Calculated properties

r2SCAN predicts that Ca$_2$PtGa$_{12}$ in P4/mmm has a ⟨q$_{Bader}$⟩(Ca) of 1.39 e, a ⟨q$_{Bader}$⟩(Pt) of -1.41 e and a ⟨q$_{Bader}$⟩(Ga) of -0.11 e.

r²SCAN+U gives Mn$_2$ScInO$_6$ in R3 a ⟨q$_{Bader}$⟩(Mn) of 1.79 e, a ⟨q$_{Bader}$⟩(Sc) of 2.10 e, a ⟨q$_{Bader}$⟩(In) of 1.96 e and a ⟨q$_{Bader}$⟩(O) of -1.27 e.

r²SCAN+rVV10 predicts that Ca$_3$Al$_2$Sb$_4$ in Pnnm has a ⟨q$_{Bader}$⟩(Ca) of 1.42 e, a ⟨q$_{Bader}$⟩(Al) of 1.69 e and a ⟨q$_{Bader}$⟩(Sb) of -1.91 e.

r2SCAN predicts that Zr$_6$RhIn$_2$ in P$\bar{6}$2m has a ⟨q$_{Bader}$⟩(Zr) of 0.94 e, a ⟨q$_{Bader}$⟩(Rh) of -2.41 e and a ⟨q$_{Bader}$⟩(In) of -1.61 e.